First-principles data

Ta2P3 (P-6m2, No. 187), same cell size and shape as Mo2P3; rev-vdW-DF2; mean density of states in a window of roughly ±0.2 eV centred on EF 0.564 states/eV per atom
NbPtCu4 (F-43m, No. 216), biaxially strained by +1.6% in the (110) plane; WC; mean density of states in a window of roughly ±0.2 eV centred on EF 0.602 states/eV per atom; E(ε) − E(0) 7.267 meV/atom; mean biaxial stress (tension positive) 5.539 GPa